Calculated properties

β-Si$_{3}$N$_{4}$ (No. 176), Ga$_{\mathrm{i}}$ migration, +1 charge state by r²SCAN => migration energy barrier along the [0 0 1] direction 0.03 eV
α-CaF$_{2}$, La$_{\mathrm{Ca}}$-V$_{\mathrm{Ca}}$ by HSE06 (remark: the host may rearrange around La_Ca(-2); some electrons of La_Ca(-2) may be the host's own; a lower state of La_Ca(-2) may be missing) => pairing energy for Fermi energy at the conduction band edge (energy cost of separating the pair) -0.45 eV
CdGa4As4S (R3m), F on S's site by r²SCAN with HSE06 band edges => (+1/-1) defect level above the top of the valence band 0.92 eV, (+1/-1) defect level below the bottom of the conduction band 0.32 eV
C24H16Cd2N18 (P-1) by HSE06 => computed energy band gap of an isolated layer 2.60 eV
Y$_{5}$IrRhIn$_{4}$ (No. 55), random solid solution by r²SCAN => mean atomic volume 24.1 Å³ per atom
PuP2O6F2 (C2/m) by HSE06 => computed energy band gap of an isolated layer 3.03 eV
ordered Cd$_{0.5}$Zn$_{0.5}$S (No. 115), S$_{\mathrm{i}}$ center by r²SCAN with HSE06 band edges => photoluminescence linewidth at 300 K for recombination of a conduction-band electron with the defect in charge state +1 0.37 eV
InP, S$_{\mathrm{P}}$-Se$_{\mathrm{P}}$ by HSE06 (remark: shallow levels aren't counted) => only stable defect charge 2 e
CeZn$_{3}$ (No. 62), dilute Fe impurity by r²SCAN (remark: it replaces Zn; with a chemical potential of -0.3 eV for the replaced atom) => enthalpy of dissolution of the solute from its elemental form 0.82 eV
K$_{2}$Ge(IO$_{3}$)$_{6}$ (No. 148), N$_{\mathrm{O}}$ center, Wyckoff site 18f, x = 0.08, y = 0.16, z = 0.1 by HSE06 => (+3/+2) defect level above the top of the valence band 1.08 eV, (+3/+2) defect level below the bottom of the conduction band 3.45 eV
Ba3MgNb2O9 (P-3m1), Ti on Nb's site by HSE06 => (+1/-1) defect level above the top of the valence band 0.97 eV, (+1/-1) defect level below the bottom of the conduction band 3.31 eV
CdSe0.257S0.743 (F-43m), random alloy by HSE06 => computed bandgap 1.94 eV